* Nb4Ta2Si5 [C2/c], neutral Si vacancy (next to 5 Nb, 3 Si and 2 Ta), 44-atom cell, from the pure elements: PBEsol energy of formation 2.55 eV
* IrCuS2 [P2_1/m], neutral Ir-on-S antisite defect (site 2 of 2), 32-atom cell, from the pure elements: PBEsol energy of formation 4.07 eV
* La8Si5As [I-4], neutral La vacancy (site 2 of 2), 28-atom cell, from the pure elements: PBEsol energy of formation 3.04 eV
* ZrNi6Al [P4/mmm], neutral Ni vacancy (next to 4 Al and 8 Ni), 32-atom cell, from the pure elements: PBEsol energy of formation 1.84 eV
* Ga2Pt4Sr [P4_2/mnm], neutral Sr vacancy, 28-atom cell, from the pure elements: PET-OMAD-S (machine-learned potential) energy of formation 2.90 eV
* Cd4OF6 [P4_2/nmc], neutral Cd self-interstitial, 44-atom cell, from the pure elements: r²SCAN+D3(BJ) energy of formation 2.15 eV
* AlCu4Sr2Ge3 [P-4m2], neutral Cu vacancy (site 2 of 3), 30-atom cell, from the pure elements: HSE06 (remark: doubtful: it includes the strain energy of another functional's geometry) energy of formation 1.24 eV
* SnInMg14 [P4/mmm], neutral Mg vacancy (site 3 of 5), 32-atom cell, from the pure elements: r2SCAN energy of formation 0.58 eV
* Al3RhMg2 [P6_3/mmc], neutral Al-on-Rh antisite defect, 36-atom cell, from the pure elements: PET-OMat-S (machine-learned potential) energy of formation 2.61 eV
* Sn4SiGe5 [Cm], neutral Ge vacancy (site 4 of 5), 30-atom cell, from the pure elements: HSE06 (remark: doubtful: it includes the strain energy of another functional's geometry) energy of formation 1.60 eV
* Mn3PtN [P-4m2], neutral O interstitial, 40-atom cell, from the pure elements: r2SCAN energy of formation -0.64 eV
* Ca2Ru3O8 [C2/m], neutral Cu interstitial, 26-atom cell, from the pure elements: PBEsol energy of formation 1.45 eV
* Al3AsSb2 [I-4m2], neutral Sb vacancy, 54-atom cell, from the pure elements: PBEsol (remark: doubtful) energy of formation 3.08 eV
* ZrCs2Se3 [Cmcm], neutral Se vacancy (6-fold site), 24-atom cell, from the pure elements: r²SCAN+D3(BJ)-ATM energy of formation 4.03 eV
* Ga7ZnCa2 [P-4m2], neutral Zn-on-Ga antisite defect (site 1 of 5), 30-atom cell, from the pure elements: PET-OMAD-S (machine-learned potential) energy of formation -0.02 eV
* ZnHg3MgTe5 [Cm], neutral Te vacancy (site 4 of 5), 30-atom cell, from the pure elements: r2SCAN energy of formation 3.80 eV